Simulation summary

gas-phase dissociation SbH2(iPr) → SbH(iPr) + H; B2GP-PLYP-D3(BJ)//ωB97X-D3(BJ) (remark: not checked against measurements); BDE at 0 K 2.70 eV
Cu_4 on TiN(111):F, with F in all sites of the next N layer, most stable cluster geometry obtained, surface reaction not included; r²SCAN+rVV10 (remark: this method missed its lab check; an idealized termination); −E_form per atom of the adsorbed cluster, relative to isolated adatoms (positive = stable) 1.67 eV; energy to remove one atom from the cluster as an isolated adatom 2.29 eV; energy per atom relative to the bulk metal 2.25 eV; mean adsorption energy per atom relative to free atoms (positive = exothermic) 1.88 eV; fragmentation energy into adsorbed clusters of 2 and 2 atoms 1.95 eV
gas-phase abstraction Pt(CH3)2(cod) + OH → Pt(CH2)(CH3)(cod) + H2O, cod: 1,5-cyclooctadiene; PW6B95-D3(BJ)//ωB97X-D3(BJ) (remark: the same calculation in ωB97M-V missed its lab check on transition metals' reaction enthalpies); 298 K reaction enthalpy -85.7 kJ/mol
HfO2/SiO2 on (001) Si0.75Ge0.25 coherently strained to silicon, O atom (bonded to 2 Si at 1.61 to 1.62 Å with an angle of 137°; 4.0 Å from the defect's centre; 2.1 Å into the amorphous SiO2 from the SiO2/HfO2 interface nearest the channel's upper face) at interstitial H (charge -1; 2.2 Å into the amorphous SiO2 from the Si0.75Ge0.25/SiO2 interface at the channel's upper face) in a stack; hybrid DFT (HSE06) (remark: one small model of the interface; the alloy is an ordered stand-in; includes a wider rearrangement of the stack; atoms move off their sites); ground-state IAO charge of O -0.93 e
molecularly adsorbed ethylbenzene layer on molybdenum (111), 1.55 nm² cell, PhEt: ethylbenzene; optB88-vdW//rev-vdW-DF2 (remark: not checked against measurements); integral adsorption energy per adsorbate at 0.6 nm⁻² (negative if bound) -1.87 eV; integral adsorption energy per adsorbate at 1.9 nm⁻² (negative if bound) -2.02 eV; integral adsorption energy per adsorbate at 2.6 nm⁻² (negative if bound) -1.56 eV; integral adsorption energy per adsorbate at 3.9 nm⁻² (negative if bound) -1.09 eV
gaseous GeCl3I, name: trichloroiodogermane; ωB97M-V//ωB97X-D3(BJ) (remark: not checked against measurements); ionization energy (adiabatic) 9.82 eV; adiabatic electron affinity EA_ad 2.27 eV
gas-phase reaction Sr(iPrCp)2 → Sr(iPrCp) + iPrCp; ωB97M(2)//PBE0-D3(BJ) (remark: not checked against measurements); ΔH_diss(298 K) of the bond 371.2 kJ/mol
alpha-germanium, point defect Li_Ge, q = -1, 2 unpaired spins, without phonon-carrier scattering; HSE06 (partly with r²SCAN force constants) + T-matrix and Boltzmann transport (remark: the same calculation in r2SCAN missed its lab check on dopants that give free carriers; leaves out scattering by the defect's spin or reorientation; rough, as its electronic state depends on the k-points; rough, as an atom is too loosely held to be harmonic); lattice contribution to the thermal conductivity at 300 K with 1 × 10¹⁷ defects per cm³ 66.1 W/(m·K); kL (300 K, defect conc. 1e18 cm⁻³) 63.2 W/(m·K); lattice thermal conductivity at 300 K for a defect concentration of 1 × 10¹⁹ cm⁻³ 49.9 W/(m·K); lattice thermal conductivity at 300 K for a defect concentration of 1 × 10²⁰ cm⁻³ 24.4 W/(m·K)